Calculated properties

Compound  System  Method  Remark  Core-level Ir 4f7/2 binding energy (from the Fermi level, calibrated to one measured line) [eV]  Core-level Ir 4f7/2 binding-energy shift (relative to the substrate's own line) [eV]
Ir(111)-(2×2)-O (θ = 1/4, fcc sites)  surface Ir atom (bonded to 9 Ir, and to Cl of the adsorbate; 1.2 Å below the adsorbate-free surface's top heavy atom; one of 2 alike) beside reacted GaCl3 (split into Cl2Ga (on Ir) and Cl (on Ir)), at a coverage of 0.98/nm²  RPBE ΔSCF on r2SCAN+rVV10 geometries  its lab check passed, but had no case like this; other products may be lower  60.45  -0.36